amorphous oxide with a metal composition of In:Ga:Zn = 1:2:1, In atom (neighbours O at 2.07, 2.19, 2.19, 2.20 and 2.21 Å; nearest metal Zn at 3.06 Å; 2.4 Å from the defect) at an O vacancy holding one H (charge 0; as H on metal; the missing O was bonded to 2 In and 1 Ga; nearest metals Zn at 1.7 Å, Ga at 1.9 Å, In at 2.4 Å, In at 2.5 Å and In at 3.8 Å) / LAK on r2SCAN geometries (remark: a learned potential made the glass; it may ionize in a larger cell; this form is never the stable one in HSE06) / s-projected atomic spin population (PAW sphere) 0.003 electrons / p-orbital spin population in the atom's PAW sphere 0.001 electrons / local d spin magnetization in the PAW sphere 0.001 electrons
amorphous In-Zn-O with In:Zn = 1:3, In atom (neighbours O at 2.09, 2.13, 2.16, 2.17 and 2.29 Å; nearest metal Zn at 3.00 Å; 2.59 Å from the defect) at an O vacancy (charge +1; the missing O was bonded to 1 In and 3 Zn; nearest metals Zn at 1.8 Å, Zn at 2.0 Å, Zn at 2.4 Å, In at 2.6 Å and Zn at 3.1 Å) / HSE06 on r2SCAN geometries (remark: a learned potential made the glass; it may ionize in a larger cell; this form is never the stable one in HSE06) / s-projected atomic spin population (PAW sphere) 0.004 electrons / p-orbital spin population in the atom's PAW sphere 0.001 electrons / local d spin magnetization in the PAW sphere 0.002 electrons
Ga2O3 in the amorphous state, O atom (neighbours Ga at 1.86 Å (which has 4 O), Ga at 1.88 Å (4 O), Ga at 1.92 Å (2 O); 2.72 Å from the defect) at an O vacancy holding one H (charge 0; as H on metal; the missing O was bonded to 2 Ga; nearest metals Ga at 1.2 Å, Ga at 2.2 Å, Ga at 3.2 Å, Ga at 3.5 Å and Ga at 3.5 Å) / LAK on r2SCAN geometries (remark: a learned potential made the glass; this form is never the stable one in HSE06) / s-projected atomic spin population (PAW sphere) 0.006 electrons / p-orbital spin population in the atom's PAW sphere 0.026 electrons
a-InGaZnO4 (cooling rate 270 K/ps), O atom (neighbours Ga at 1.82 Å (which has 3 O), Ga at 1.89 Å (4 O), In at 2.11 Å (6 O); 2.33 Å from the defect) at an O vacancy (charge +1; the missing O was bonded to 1 In, 1 Ga and 2 Zn; nearest metals Ga at 1.8 Å, Zn at 2.1 Å, In at 2.3 Å, Zn at 2.7 Å and Ga at 3.5 Å) / HSE06 on r2SCAN geometries (remark: a learned potential made the glass; it may ionize in a larger cell; this form is never the stable one in HSE06) / s-projected atomic spin population (PAW sphere) 0.008 electrons / p-orbital spin population in the atom's PAW sphere 0.032 electrons
amorphous Ga-Zn-O with Ga:Zn = 1:1, Ga atom (neighbours O at 1.78, 1.86, 1.90 and 1.91 Å; nearest metal Ga at 2.76 Å; 4.15 Å from the defect) at an O vacancy (charge +1; the missing O was bonded to 1 Ga and 3 Zn; nearest metals Zn at 1.9 Å, Zn at 1.9 Å, Ga at 2.0 Å, Zn at 2.1 Å and Zn at 3.7 Å) / LAK on r2SCAN geometries (remark: a learned potential made the glass; this form is never the stable one in HSE06) / s-projected atomic spin population (PAW sphere) 0.007 electrons / p-orbital spin population in the atom's PAW sphere 0.007 electrons / local d spin magnetization in the PAW sphere 0.001 electrons
amorphous Ga-Zn oxide (Ga:Zn = 1:2), Zn atom (neighbours O at 1.93, 1.95 and 2.00 Å; H at 1.69 Å; nearest metal Zn at 3.02 Å; 1.69 Å from the defect) at interstitial H (charge 0; as H on metal; nearest metals Zn at 1.6 Å, Zn at 1.7 Å, Ga at 2.6 Å, Zn at 2.7 Å and Zn at 2.9 Å) / HSE06 on r2SCAN geometries (remark: a learned potential made the glass; the structure isn't a minimum in HSE06; this form is never the stable one in HSE06) / s-projected atomic spin population (PAW sphere) -0.005 electrons / p-orbital spin population in the atom's PAW sphere 0.003 electrons / local d spin magnetization in the PAW sphere 0.041 electrons
amorphous Ga-Zn-O with Ga:Zn = 5:1, O atom (neighbours Ga at 1.87 Å (which has 4 O), Ga at 1.90 Å (3 O), Zn at 2.05 Å (4 O), Zn at 2.23 Å (5 O); 3.41 Å from the defect) at an O vacancy (charge +1; the missing O was bonded to 3 Ga; nearest metals Ga at 2.0 Å, Ga at 2.4 Å, Ga at 2.5 Å, Ga at 3.1 Å and Zn at 3.5 Å) / LAK on r2SCAN geometries (remark: a learned potential made the glass; this form is never the stable one in HSE06) / s-projected atomic spin population (PAW sphere) 0.009 electrons / p-orbital spin population in the atom's PAW sphere 0.054 electrons
amorphous oxide with a metal composition of In:Ga:Zn = 2:1:2, Ga atom (neighbours O at 1.86, 1.87 and 1.87 Å; nearest metal In at 3.04 Å; 1.59 Å from the defect) with the most spin in its sphere at an O vacancy (charge +1; the missing O was bonded to 2 Ga and 1 Zn; nearest metals Ga at 1.6 Å, Zn at 2.2 Å, Ga at 2.7 Å, Zn at 2.9 Å and Ga at 3.4 Å) / LAK on r2SCAN geometries (remark: a learned potential made the glass; this form is never the stable one in HSE06) / s-projected atomic spin population (PAW sphere) 0.125 electrons / p-orbital spin population in the atom's PAW sphere 0.117 electrons / local d spin magnetization in the PAW sphere 0.002 electrons